- low quartz SiO₂(101̄0) with 7.6 vicinal silanols per square nanometre, etch step (*O)3SiF + HCl(g) → (*O)2SiClF + *OH (HCl breaking the Si-O back bond), periodic slab with a lateral area of 1.31 nm²: r2SCAN+rVV10 interatomic distance between the newly bonded Si and Cl atoms in the product 2.01 angstrom, interatomic distance between the newly bonded O and H atoms in the product 0.97 angstrom
- amorphous gallium zinc oxide with an atomic Ga:Zn ratio of 2:1, O atom (bonded to 2 Ga and 1 Zn; 3.58 Å from the defect) at an O vacancy (charge 0; the missing O was bonded to 3 Ga; nearest metals Ga at 1.5 Å, Ga at 1.9 Å, Ga at 2.2 Å, Ga at 3.1 Å and Zn at 3.4 Å): r2SCAN (remark: not checked against measurements; a learned potential made the glass; includes a lasting rearrangement of the glass; with the core hole its sign may differ) O 1s BE shift (initial state only) vs. mean O BE of the defect-free film 0.06 eV, initial-state chemical shift of the O 1s XPS binding energy from the same atom's defect-free value 0.04 eV
- amorphous La2Si2O7, reaction Si-O + H2 → Si-H + H-O of one molecule with one Si-O bond, at one 1.64 Å bond picked for a low product, with the attacked Si bonded to 4 O, and the leaving O to 1 Si and 2 La at angles of 96° and 108° to the bond: transition-state theory on r2SCAN+rVV10 (remark: not checked against measurements; a learned potential made the glass; other bonds change too; may be several orders of magnitude too high; the search is unsure in glasses with a metal; the highest of 3 saddles; includes the molecule's move from another atom, where it may react more easily; a higher saddle may lie on the way; no tunnelling or back reaction) decadic logarithm of the rate coefficient in s⁻¹ for a molecule in the site neighbouring the bond at 25 °C -7.1
- Ge adatom on a freestanding 2H-MoSe₂ monolayer: r2SCAN+rVV10 with spin–orbit coupling (remark: such values missed their lab check) ε(0/1-) − E_v 1.91 eV, E_c − ε(0/1-) -0.45 eV, (0/-1) transition level referenced to vacuum -3.57 eV
- subsurface F interstitial at the Al-terminated RuAl(100) surface, weakest-bound of 4 F_ads per cell (5.6 nm⁻²) taken to its lowest-energy site with depth between 2.15 and 4.3 Å, the rest remaining F_ads: rev-vdW-DF2 lowest of the three F normal-mode frequencies in a rigid host 268 cm^-1, second lowest of the three F normal-mode frequencies in a rigid host 329 cm^-1, highest of the three vibrational frequencies of F (host atoms fixed) 406 cm^-1
- C [Fd3̄m], migration of the Bi_{C}–V_{C} pair, path: the lowest for long-range travel, charge -1: r2SCAN (remark: depends on the cell's size; a rival form or path lies close; this method missed its lab check) diffusion barrier at -1.5% volume change under isotropic (hydrostatic) strain 10.722 eV, diffusion barrier at +1.5% volume change under isotropic (hydrostatic) strain 10.204 eV, migration energy at -2% biaxial strain in the (001) plane for the most favorable orientation 10.19 eV, migration energy at +2% biaxial strain in the (001) plane for the most favorable orientation 9.430 eV, minimum hopping barrier among orientations at ε = -1% under uniaxial stress σ ∥ [110] 10.251 eV, minimum hopping barrier among orientations at ε = +1% under uniaxial stress σ ∥ [110] 10.369 eV
- amorphous In-Zn oxide (In:Zn = 1:1), In atom (bonded to 5 O at 2.03 to 2.18 Å), defect-free, quenched sample 5: r2SCAN with semicore states (remark: such values missed their lab check, which had only other elements; a learned potential made the glass) ¹¹⁵In NMR quadrupolar coupling parameter C_Q -176 MHz
- Ru2Al3 [I4/mmm], He trapped at a vacancy of Al, the lowest of the inequivalent Al sites, He next to 9 Al and 5 Ru: PBEsol on rescaled r2SCAN geometries (remark: not checked against measurements) vacancy trapping energy of interstitial helium neglecting zero-point energy (positive when trapping is favorable) 2.50 eV, He–vacancy binding energy (relative to interstitial He, positive for attraction, with r2SCAN ZPE correction) 2.52 eV
- atomic H adsorbed on Si-terminated tetragonal MoSi2(112) precovered with 4.8 H per nm², 1.65 nm² cell: rev-vdW-DF2 (remark: this method missed its lab check on clean surfaces) formation energy referenced to gas-phase H₂ -0.27 eV
- the reaction Zr(CH3O)(MeCp)2(CH3)* + H* → Zr(CH3O)(MeCp)(CH3)* + MeCpH* on Si-terminated ZrSi2(021) (axes c < a < b), MeCpH: 1-methylcyclopentadiene: rev-vdW-DF2 (remark: this method missed its lab check; the path may rise further; only an estimate, as no saddle converged) energy barrier measured from the isolated adsorbed reactants 2.28 eV
- Sn-doped GaAs (F-43m, 6.9×10²⁰ cm⁻³, 3.12% of As sites substituted), periodic charge-neutral doping, pristine r2SCAN lattice constants, SOC not included: r2SCAN (remark: the same calculation in HSE06 missed its lab check) shift of the absorption edge to higher energy 0.232 eV
- individual In adatom at the Cu(111) B-step with triangular microfacets: r2SCAN+rVV10 (remark: this method missed its lab check on metal adatoms) ΔE_ads at the bottom of the step, from the free atom (negative for exothermic adsorption) -3.503 eV
- oxidation of the Ge-Si linkage of the cluster GeH(SiH₃)₂-SiH₃, modelling SiGe, by aqueous CH₃COOOH in the presence of HF, 1 mol dm⁻³ preassociated etchant, 3 further water molecules treated explicitly, oxidation in one elementary step: ωB97M-V/SMD//B3LYP-D4 (remark: this method missed its lab check) G(reactant complex) − G(separated reactants) at 25 °C 26.6 kJ mol⁻¹, relative Gibbs energy of the TS referenced to separated reactants (Ge-O forms, Si-O forms, Ge-Si breaks, O-O breaks, 4 H transfers, 25 °C) 118.4 kJ mol⁻¹, ΔG of the product complex vs. separated reactants (25 °C) -395.8 kJ mol⁻¹
- amorphous Ga-Zn oxide (Ga:Zn = 1:1), Ga atom (bonded to 4 O at 1.84 to 1.88 Å), defect-free, quenched sample 4: r2SCAN with semicore states (remark: such values missed their lab check; a learned potential made the glass) ⁷¹Ga quadrupole coupling C_Q (eQV_zz/h) 16.6 MHz
- Ga_As defect near the HfO₂-on-GaAs(110) interface, distance into GaAs from interface 1 of 1.1 Å, interface 1 being the upper (110) face of GaAs against HfO₂, neighbours 3 Ga + 1 Hf: HSE06 (remark: one site in one model; not converged with the cell's size; this method missed its lab check) effective correlation energy U_eff at charge state 0 1.19 eV, effective correlation energy U_eff at charge state -1 0.05 eV
- self-diffusion of gold along the Σ5 (210)[001] symmetric tilt boundary in fcc gold: RPBE (remark: the same calculation in r2SCAN missed its lab check; may depend on the cell's width) Au self-interstitial E_m ∥ [001] 0.25 eV, Au self-interstitial E_m ∥ [12̄0] 0.22 eV